Calculated properties

## YCu2 (Imma)
r2SCAN meta-GGA results
hyperbolic window width ΔE: 0.00 eV
CIELAB chroma: 17
perceptual lightness L*: 83
a* (CIE 1976 L*a*b*): 7
CIELAB yellow-blue coordinate b*: 15
lowest plasma energy E_p over electric-field directions: 3.78 eV